{"compound": "Ag2CuSn", "space_group": "Pmmn", "system": "(100) surface, 4.6 Å film", "method": "DFT (r2SCAN)", "electron work function [eV]": 4.46}
{"compound": "WNi2Cu", "space_group": "P4/mmm", "system": "(110) surface plane, 5.6 Å thick film", "method": "DFT (r2SCAN)", "electron work function [eV]": 4.69}
{"compound": "MnGaB", "space_group": "Cmmm", "system": "(110) surface plane, 5.5 Å thick film", "method": "DFT-PBEsol", "electron work function [eV]": 4.57}
{"compound": "Nb3WMo2", "system": "(001)-oriented film, approximately 14 Å thick, {110} in cubic notation, with tantalum replacing the outermost molybdenum", "method": "MS0", "electron work function [eV]": 4.66}
{"compound": "Cu2CrS4", "system": "neutral copper on the sulfur site (Cu_{S}) in a sheet, calculated in a cell of 28 atoms", "method": "DFT (r2SCAN)", "remark": "doubtful", "electron work function [eV]": 5.18}
{"compound": "SrIrO4", "space_group": "C2/c", "system": "(001) surface plane, 10.2 Å thick film", "method": "DFT-PBEsol", "electron work function [eV]": 5.23}
{"compound": "ZrPd2Sb", "space_group": "P63/mmc", "system": "(10-10) surface plane, 11.5 Å thick film", "method": "HSE03", "electron work function [eV]": 3.80}
{"compound": "FeNiCu2", "space_group": "P4mm", "system": "(110) surface plane, 7.1 Å thick film", "method": "DFT (r2SCAN)", "electron work function [eV]": 4.55}